Calculated properties

Within r2SCAN on r2SCAN+rVV10 geometries, a C atom (in C2H6Al; bonded to 3 H and Al; one of 2 alike) of reacted AlMe3 (split into C2H6Al (on O) and CH3 (on Si)) on amorphous SiO2 after drying, with 1.4 free OH/nm² and exposed, strained Si centers (at a coverage of 0.69/nm²) (remark: one small patch, and a learned potential made the glass; the surface is metastable, as it has a lower form; other products may be lower) is found to have a Bader charge of C (ground state) of -0.68 e, a Bader charge of C (with the core hole, counting its charge) of -1.38 e, an adsorbate's gain of Bader electrons with the core hole (which overstates the charge transfer) of 0.11 and a range of the initial-state C 1s shifts over the like atoms (highest less lowest) of 0.07 eV.